We ran PBEsol on Sc2PtAg (P4/mmm) (on the lattice of Sc2NiAg) (remark: without LO-TO splitting) and found that its highest optical phonon frequency at Γ is 274 cm-1.
When LaAu2Ge2 (I4/mmm) is calculated with r2SCAN (remark: without LO-TO splitting), the highest optical phonon frequency at Γ is 243 cm-1.
When SSn (P63mc) is calculated with rVV10 (remark: without LO-TO splitting), the highest optical phonon frequency at Γ is 275 cm-1.
We ran PBEsol on Al2Zr5 (C2/m) (at 6 GPa) (remark: without LO-TO splitting) and found that its highest optical phonon frequency at Γ is 307 cm-1.
We ran HSE06 on NTa2Ti (P4/nmm) (remark: without LO-TO splitting) and found that its highest optical phonon frequency at Γ is 678 cm-1.
When Mg2OSc6 (Fm-3m) is calculated with r2SCAN (remark: without LO-TO splitting), the highest optical phonon frequency at Γ is 357 cm-1.
We ran PET-OMAD-S (machine-learned potential) on AlGa2N5Sc2 (R-3m) (remark: without LO-TO splitting) and found that its highest optical phonon frequency at Γ is 719 cm-1.
When CaCuLa2 (P4mm) is calculated with PBEsol (remark: without LO-TO splitting), the highest optical phonon frequency at Γ is 157 cm-1.